reaction Al(Me-amd)Cl* → AlCl* + Me-amd* on Al-terminated NiAl(100), Me-amd: N,N'-dimethylacetamidinate
functional: r²SCAN+rVV10//rev-vdW-DF2
remark: this method puts whole depositions too far uphill
reaction energy with each species adsorbed separately: 0.01 eV